DFT results

According to GGA-PBEsol, the (001) surface of LuAlO3 (Pnma) (5.1 Å film) has an E_vac − E_CBM of 2.33 eV.
According to GGA-PBEsol, the (010) surface of monoclinic Cd2PbSe3 (C2/c) (18.5 Å film) has an E_vac − E_CBM of 4.27 eV.
At the r²SCAN level, the (001) surface of orthorhombic BeRbF3 (P2_12_12_1) (6.3 Å film) shows an E_vac − E_CBM of 0.37 eV.
According to r²SCAN+D4, the (001) surface of Li2O (P42/mnm) (9.2 Å film) has an E_vac − E_CBM of 1.42 eV.
According to HSE06, the (100) surface of tetragonal HfGeS (P4/nmm) (7.2 Å film) (remark: doubtful) has an E_vac − E_CBM of 4.37 eV.
At the HSE06 level, the (110) surface of monoclinic CdSbO2Cl (P2_1/m) (6.6 Å film) shows an E_vac − E_CBM of 3.39 eV.
At the HSE06 level, the (11-20) surface of rhombohedral Zn4SSe2Te (R3m) (6.0 Å film) shows an E_vac − E_CBM of 3.29 eV.
According to r²SCAN, the (10-11) surface of SrMn2F6 (P-31m) (14.0 Å film) has an E_vac − E_CBM of 2.24 eV.
At the TASK level, the (010) surface of monoclinic Pb3MgS3Se (Cm) (6.1 Å film) shows an E_vac − E_CBM of 3.13 eV.
At the HSE03 level, the (100) surface of tetragonal K2CsAsO4 (I-42m) (6.4 Å film) shows an E_vac − E_CBM of 1.02 eV.
At the r²SCAN+D3(BJ) level, a sheet of CuRuBr6 (C2/m) (2 layers) shows an E_vac − E_CBM of 6.06 eV.
At the LDA level, the (110) surface of monoclinic scandium niobate (C2/c) (9.0 Å film) shows an E_vac − E_CBM of 3.29 eV.
According to r²SCAN, a (100)-cut slab of FeCuCa2O3S (about 8 Å thick, with Al for the outermost Fe) (remark: doubtful) has an E_vac − E_CBM of 3.51 eV.
At the HISS level, the (11-20) surface of RbZnP (P63/mmc) (4.1 Å film) shows an E_vac − E_CBM of 1.28 eV.
At the HSEsol level, a sheet of Bi2Sb4SeTe8 (C2/m) (1 layer) shows an E_vac − E_CBM of 4.34 eV.
According to GGA-PBEsol, the (11-20) surface of rhombohedral Cd3MgSTe3 (R3m) (6.7 Å film) has an E_vac − E_CBM of 3.79 eV.